Computed values

Calculations on a (100) film of Hf3Al2 (about 11 Å thick, with In for the outermost Al) with DFT-PBEsol yield a mean distance to the closest neighbouring atom of 2.787 Å, a vertical distance between the top and bottom atoms of 10.25 Å and a nearest-neighbor distance between a substituted site and the rest of the film of 2.842 Å.
With hybrid DFT (HSE06), we obtain for ordered InGaS₀.₅Te₂.₅(010) surface (Cm, No. 8) (8.3 Å thick film) a mean distance to the closest neighbouring atom of 2.555 Å, a z_max − z_min of the slab's atomic positions of 8.782 Å and a min. internuclear distance of 2.390 Å.
Calculations on the (11-20) surface of Pt2NiCuAl6 (P3m1) (4.1 Å film) with DFT (r2SCAN) yield a mean distance to the closest neighbouring atom of 2.480 Å, a z_max − z_min of the slab's atomic positions of 2.184 Å and a min. internuclear distance of 2.432 Å.
With DFT (r2SCAN), we obtain for the (110) face of ScAg₈Zn₂ intermetallic (C2/m, No. 12) (7.9 Å thick film) a mean distance to the closest neighbouring atom of 2.739 Å, a z_max − z_min of the slab's atomic positions of 7.222 Å and a min. internuclear distance of 2.703 Å.
Calculations on the (110) surface of Zr2NbPd (P4/mmm) (7.1 Å film) with DFT (r2SCAN) yield a mean distance to the closest neighbouring atom of 2.851 Å, a z_max − z_min of the slab's atomic positions of 4.744 Å and a min. internuclear distance of 2.775 Å.
Calculations on the (112̄0) face of RbScS₂ (rubidium scandium sulfide) (R3̄m, No. 166) (9.5 Å thick film) with hybrid DFT (HSE06) yield a mean distance to the closest neighbouring atom of 2.704 Å, a z_max − z_min of the slab's atomic positions of 8.816 Å and a min. internuclear distance of 2.436 Å.
With DFT (r2SCAN), we obtain for the (100) face of TaCoNi₂ intermetallic (I4̄m2, No. 119) (5.4 Å thick film) a mean distance to the closest neighbouring atom of 2.475 Å, a z_max − z_min of the slab's atomic positions of 3.603 Å and a min. internuclear distance of 2.431 Å.
Calculations on the (101) face of RhNi₄ intermetallic (I4/mmm, No. 139) (10.0 Å thick film) with DFT (r2SCAN) yield a mean distance to the closest neighbouring atom of 2.427 Å, a z_max − z_min of the slab's atomic positions of 9.202 Å and a min. internuclear distance of 2.367 Å.
Calculations on the (010) surface of YbF3 (Pnma) (16.9 Å film) with DFT-PBEsol yield a mean distance to the closest neighbouring atom of 2.200 Å, a z_max − z_min of the slab's atomic positions of 15.99 Å and a min. internuclear distance of 2.159 Å.
Calculations on the (110) face of Tl₃In₂I₅ (thallium indium iodide) (C2/m, No. 12) (9.2 Å thick film) with hybrid DFT (HSE06) yield a mean distance to the closest neighbouring atom of 3.277 Å, a z_max − z_min of the slab's atomic positions of 8.162 Å and a min. internuclear distance of 3.136 Å.
With DFT (r2SCAN), we obtain for La₃N₃Ni₂P₂(100) surface (I4/mmm, No. 139) (3.8 Å thick film) a mean distance to the closest neighbouring atom of 2.064 Å, a z_max − z_min of the slab's atomic positions of 3.032 Å and a min. internuclear distance of 1.747 Å.
Calculations on the (001) face of BaCdO₂ (barium cadmium oxide) (Pnma, No. 62) (11.9 Å thick film) with hybrid DFT (HSE06) yield a mean distance to the closest neighbouring atom of 2.275 Å, a z_max − z_min of the slab's atomic positions of 10.85 Å and a min. internuclear distance of 2.082 Å.
Calculations on ordered Sc₀.₅Ga₀.₂₅Al₀.₂₅N(010) surface (C2/m, No. 12) (7.7 Å thick film) with hybrid DFT (HSE06) yield a mean distance to the closest neighbouring atom of 2.014 Å, a z_max − z_min of the slab's atomic positions of 6.179 Å and a min. internuclear distance of 1.910 Å.
Calculations on the (100) surface of Ca2ZrO4 (Pbam) (14.2 Å film) with hybrid DFT (HSE06) yield a mean distance to the closest neighbouring atom of 2.138 Å, a z_max − z_min of the slab's atomic positions of 13.66 Å and a min. internuclear distance of 1.951 Å.
With DFT (r2SCAN), we obtain for the (100) face of LaCuGa₃ intermetallic (I4mm, No. 107) (4.2 Å thick film) a mean distance to the closest neighbouring atom of 2.621 Å, a z_max − z_min of the slab's atomic positions of 2.375 Å and a min. internuclear distance of 2.481 Å.
With DFT (r2SCAN), we obtain for the (112̄0) face of AuSn₂Bi intermetallic (R3̄m, No. 166) (8.5 Å thick film) a mean distance to the closest neighbouring atom of 2.861 Å, a z_max − z_min of the slab's atomic positions of 6.838 Å and a min. internuclear distance of 2.794 Å.
Calculations on the (001) face of Au₃Ga₂Al intermetallic (Pmmn, No. 59) (5.2 Å thick film) with DFT (r2SCAN) yield a mean distance to the closest neighbouring atom of 2.570 Å, a z_max − z_min of the slab's atomic positions of 3.205 Å and a min. internuclear distance of 2.554 Å.
Calculations on the (010) surface of NbCoB2 (Pnma) (7.9 Å film) with DFT (r2SCAN) yield a mean distance to the closest neighbouring atom of 1.972 Å, a z_max − z_min of the slab's atomic positions of 6.378 Å and a min. internuclear distance of 1.756 Å.
With DFT (r2SCAN), we obtain for the (010) face of V₃S₄ (vanadium sulfide) (C2/m, No. 12) (4.8 Å thick film) (remark: not the ground state) a mean distance to the closest neighbouring atom of 2.272 Å, a z_max − z_min of the slab's atomic positions of 4.038 Å and a min. internuclear distance of 2.220 Å.
Calculations on the (001) face of GdRu₂B₂ (gadolinium ruthenium boride) (Fddd, No. 70) (7.3 Å thick film) with DFT-PBEsol yield a mean distance to the closest neighbouring atom of 2.144 Å, a z_max − z_min of the slab's atomic positions of 6.651 Å and a min. internuclear distance of 1.935 Å.
With DFT (r2SCAN), we obtain for the (100) face of LaIrGa₃ intermetallic (I4mm, No. 107) (8.6 Å thick film) a mean distance to the closest neighbouring atom of 2.603 Å, a z_max − z_min of the slab's atomic positions of 6.884 Å and a min. internuclear distance of 2.464 Å.
Calculations on the (110) face of YScCu intermetallic (I4mm, No. 107) (11.7 Å thick film) with DFT (r2SCAN) yield a mean distance to the closest neighbouring atom of 2.736 Å, a z_max − z_min of the slab's atomic positions of 9.585 Å and a min. internuclear distance of 2.614 Å.
With DFT (r2SCAN), we obtain for Ca₄GeS₅(100) surface (I4, No. 79) (13.3 Å thick film) a mean distance to the closest neighbouring atom of 2.658 Å, a z_max − z_min of the slab's atomic positions of 12.62 Å and a min. internuclear distance of 2.327 Å.
Calculations on GeRhSc₂Si(001) surface (C2/m, No. 12) (8.4 Å thick film) with DFT (r2SCAN) yield a mean distance to the closest neighbouring atom of 2.571 Å, a z_max − z_min of the slab's atomic positions of 6.557 Å and a min. internuclear distance of 2.338 Å.
With DFT (r2SCAN), we obtain for ordered Mg₀.₅Zn₀.₅Sc(110) surface (P4mm, No. 99) (6.6 Å thick film) a mean distance to the closest neighbouring atom of 2.863 Å, a z_max − z_min of the slab's atomic positions of 4.431 Å and a min. internuclear distance of 2.741 Å.
With DFT (r2SCAN), we obtain for the (100) face of YTiIr₂Al intermetallic (I4̄m2, No. 119) (6.0 Å thick film) a mean distance to the closest neighbouring atom of 2.558 Å, a z_max − z_min of the slab's atomic positions of 3.996 Å and a min. internuclear distance of 2.391 Å.
Calculations on the (100) face of CsGaBr₄ (cesium gallium bromide) (Pnma, No. 62) (12.2 Å thick film) with hybrid DFT (HSE06) yield a mean distance to the closest neighbouring atom of 2.569 Å, a z_max − z_min of the slab's atomic positions of 11.87 Å and a min. internuclear distance of 2.320 Å.
With DFT-PBEsol, we obtain for the (110) face of VMn₂As (vanadium manganese arsenide) (Fm3̄m, No. 225) (12.0 Å thick film) (remark: doubtful) a mean distance to the closest neighbouring atom of 2.407 Å, a z_max − z_min of the slab's atomic positions of 10.39 Å and a min. internuclear distance of 2.361 Å.
With DFT (r2SCAN), we obtain for the (112̄0) face of PtPd₂Ge₄ (platinum palladium germanide) (R3̄m, No. 166) (5.9 Å thick film) a mean distance to the closest neighbouring atom of 2.476 Å, a z_max − z_min of the slab's atomic positions of 4.194 Å and a min. internuclear distance of 2.446 Å.
With DFT (r2SCAN), we obtain for the (100) face of ScNiC₂ (scandium nickel carbide) (P4/nmm, No. 129) (6.7 Å thick film) a mean distance to the closest neighbouring atom of 1.732 Å, a z_max − z_min of the slab's atomic positions of 5.017 Å and a min. internuclear distance of 1.316 Å.
With DFT (r2SCAN), we obtain for the (110) face of V₅Mo₃ intermetallic (P4/mmm, No. 123) (4.3 Å thick film) a mean distance to the closest neighbouring atom of 2.434 Å, a z_max − z_min of the slab's atomic positions of 2.187 Å and a min. internuclear distance of 2.408 Å.
With DFT (r2SCAN), we obtain for the (110) face of Ag₂Cu₃F₈ (silver copper fluoride) (C2/m, No. 12) (15.3 Å thick film) a mean distance to the closest neighbouring atom of 1.955 Å, a z_max − z_min of the slab's atomic positions of 13.38 Å and a min. internuclear distance of 1.835 Å.